Simulation summary

tetragonal hafnium palladium aluminum antimonide Hf2Pd2AlSb [I-42d, tetragonal], arsenic-for-antimony substitution, defect formation energy minimized over growth conditions | r2SCAN with HSE06 band edges | formation energy ΔEf with the Fermi level at the center of the bandgap: 1.14 eV
monoclinic magnesium cadmium sulfide Mg5CdS6 [C2/m, monoclinic], cadmium-site vacancy, defect formation energy minimized over growth conditions | r2SCAN with HSE06 band edges (remark: further charges may be stable) | E_form at the VBM (q = +4): 0.66 eV | E_form at the VBM (q = +2): 0.84 eV | E_form at the VBM (q = +1): 1.94 eV | E_form at the VBM (q = 0): 2.21 eV | E_form at the VBM (q = -2): 3.18 eV